Simulation summary

Within PBEsol on rescaled r²SCAN geometries, N at an interstitial site in Ta2C in P-3m1, #164 (at 1 bar N2, assuming no compound formation) (remark: not checked against measurements; beyond the dilute limit, so only a formal value) is found to have a log10 of the nitrogen solubility (atoms per host atom) at 100 °C of 17.1, a log10 of the nitrogen solubility (atoms per host atom) at 400 °C of 7.2 and a log10 of the nitrogen solubility (atoms per host atom) at 800 °C of 2.7.
Within r²SCAN+rVV10 on rescaled r²SCAN geometries, N at an interstitial site in WC in P-6m2, #187 (N kicks out one C and occupies its site, NH3 and H2 partial pressures of 1 bar each, neglecting compound formation) (remark: not checked against measurements) is found to have a log10 of the nitrogen solubility (atoms per host atom) at 100 °C of -60.3, a log10 of the nitrogen solubility (atoms per host atom) at 400 °C of -33.1 and a log10 of the nitrogen solubility (atoms per host atom) at 800 °C of -20.3.